Computed values

Crystal	Symmetry	System	Method	Remark	Result
rhombohedral Na2CdSnCl6	R3	-	LDA	-	effective mass of electrons 0.77 m_e
orthorhombic Br3F	Cmc2_1	-	sX-LDA	-	volume per atom 26.6 Å³ per atom
rhombohedral CdHg4SeTe4	R3m	biaxially strained by +4.5% in the (11-20) plane	HSE06	-	volume per atom 36.1 Å³ per atom
hexagonal potassium bismuthide (K3Bi)	P6_3/mmc	using the K3Sb cell parameters	GW (G₀W₀@PBE)	-	calculated direct gap Eg,dir 0.482 eV
trigonal Ba2CaS3	P-3m1	-	r2SCAN	without LO-TO splitting	maximum zone-center phonon frequency (no LO-TO splitting) 273 1/cm
tetragonal indium (In)	I4/mmm	biaxially strained by -1.5% in the (100) plane	OFR2	doubtful	strain energy per atom 3.229 meV/atom
hexagonal Ti2CuAg3	P-6m2	biaxially strained by +1.5% in the (11-20) plane	optB88-vdW	-	volume per atom 16.5 Å³ per atom
tetragonal SrCa5Ge2O2	I4/mmm	-	r2SCAN+rVV10	-	volume per atom 21.4 Å³ per atom
orthorhombic K2Na2MgZn3P4	Fmm2	under uniaxial strain of +1% in the [100] direction	PBEsol+U	-	volume per atom 20.9 Å³ per atom
monoclinic niobium diphosphide (NbP2)	C2/m	biaxially strained by +0.5% in the (001) plane	PBEsol	-	strain energy per atom 0.775 meV/atom; mean in-plane stress (negative in compression) 1.585 GPa
MgTiN2	R-3m	+1% biaxial strain in the (0001) plane	PET-OMAD-S (machine-learned potential)	-	volume per atom 9.8 Å³ per atom
L11 PtPd	R-3m	-	LDA	-	softest optical mode frequency at q = 0 (negative if unstable) 110.1 1/cm
trigonal PbGe2	P-3m1	-	r2SCAN	-	ρ 6.774 g cm⁻³; mean nearest-neighbour distance 2.538 Å; length of lattice vector a 4.320 Å; lattice parameter c 10.69 Å; average of the 4 shortest interatomic distances from the Pb site 2.769 Å
VRhIn	P4/nmm	-	r2SCAN	-	ω_max(Γ) of the simulation cell 306.5 1/cm
tetragonal CaCuO2	P4/mmm	under uniaxial strain of -1% in the [100] direction	PBEsol	-	softest optical mode frequency at q = 0 (negative if unstable) 108.3 1/cm
monoclinic AlB2As3	Cm	-	AFQMC	-	cohesive energy (E_coh) 4.172 eV atom⁻¹
tetragonal Nb4Mn	I4/m	(001)-plane biaxial strain: +3%, cell clamped out of plane	PET-MAD-S 1.6 (machine-learned potential)	without LO-TO splitting	maximum zone-center phonon frequency (no LO-TO splitting) 224 1/cm
NaAlSe2	C2	+1.2% uniaxial strain along [010]	RS-DDH	-	calculated Eg 4.97 eV
orthorhombic Ni3S	Cmcm	biaxially strained by +4.5% in the (001) plane	HSE06	without LO-TO splitting	maximum zone-center phonon frequency (no LO-TO splitting) 437 1/cm
tetragonal LaPtN	P4_2/mmc	-	WC	-	average DOS within approximately ±0.2 eV of the Fermi level 0.506 states/eV per atom
tetragonal Na3H2At	I4/mmm	biaxially strained by +2% in the (001) plane	rev-vdW-DF2	-	calculated direct gap Eg,dir 3.498 eV
tetragonal PbMgBiH	P4/nmm	using the BaMgBiH cell parameters	PBEsol	-	softest optical mode frequency at q = 0 (negative if unstable) -415.9 1/cm
WN2	P-6m2	-	r2SCAN+SOC	-	calculated Eg 0.97 eV
tetragonal ZrCuGeSi	P4/nmm	-	SevenNet-l3i5 (machine-learned potential)	-	formation energy per atom -0.51 eV atom⁻¹
orthorhombic LuGa2N3	Imm2	-	r2SCAN	-	volume per atom 13.0 Å³ per atom
tetragonal LiAcPH	P4/nmm	-	r2SCAN+SOC	doubtful: it includes the strain energy of another functional's geometry	formation energy per atom -1.11 eV atom⁻¹
orthorhombic Cs2H2FI3	Fmm2	-	ωB97X	-	volume per atom 39.4 Å³ per atom
MgCdSTe	P3m1	+1% uniaxial strain along [0001], other dimensions held	r2SCAN	without LO-TO splitting	maximum zone-center phonon frequency (no LO-TO splitting) 339 1/cm
tetragonal Pt4SO3	I-42m	-	rSCAN	doubtful: it includes the strain energy of another functional's geometry	ΔH_mix relative to PtS (P42/mmc) and PtO (P42/mmc) 9.822 meV/atom
rhombohedral V4Mo	R-3m	at a pressure of 12 GPa	AM05	-	calculated Eg 0.00 eV
monoclinic Sr4GeSeI2	P2/m	using the Sr4GeTeI2 cell parameters	PBEsol	without LO-TO splitting	maximum zone-center phonon frequency (no LO-TO splitting) 161 1/cm
Na2Li2HfO4	C2/m	-	LDA	doubtful	hole conductivity effective mass (directional harmonic mean) 1.305 m_e